First-principles data

Within EAM (force field), Fe$_2$Co$_2$Al intermetallic [R$\bar{3}$m, No. 166] is found to have an average volume per atom of 12.1 A^3/atom.
Within PET-OMAD-S (machine-learned potential), PbSi3C3Sn [Pm] (remark: doubtful: it relaxed to a cell whose proportions differ from the given one's by over 8%) is found to have an average volume per atom of 15.1 A^3/atom.
Within HSE06, strontium calcium aluminum arsenide (SrCa$_2$Al$_2$As$_4$) [C2/m, No. 12] (remark: doubtful) is found to have a direction-averaged hole mass m$_h$ (harmonic mean) of 0.534 m₀.
ScZrCdZn [P4mm] was studied in r2SCAN+D3(BJ), where its mean density of states in a window of roughly ±0.2 eV centred on E$_F$ equals 0.754 states/eV per atom and its mean Fermi speed equals 2.499 10⁵ m/s.
Within HISS, rock-salt NTi [Fm$\bar{3}$m, No. 225] ((111) in-plane biaxial strain of -1.2%) is found to have a mean density of states in a window of roughly ±0.2 eV centred on E$_F$ of 0.301 states/eV per atom, a mean Fermi speed of 9.784 10⁵ m/s, an E$_{strain}$ of 5.884 meV/atom and a mean in-plane stress σ$_∥$ (positive = tensile) of -8.449 GPa.
Within optB88-vdW, vanadium sulfide (V$_3$S$_2$) [I4/mmm, No. 139] is found to have a lowest optical phonon frequency at Γ (imaginary shown as negative) of 73.95 cm⁻¹.
Within CAM-B3LYP, cesium rubidium bismuth fluoride (CsRb$_2$BiF$_6$) [R3, No. 146] is found to have a calculated E$_{gap}$ of 9.19 eV.
Within rVV10, C$_4$CaHgN$_4$S$_4$ [I$\bar{4}$, No. 82] (remark: doubtful) is found to have a direction-averaged hole mass m$_h$ (harmonic mean) of 3.199 m₀.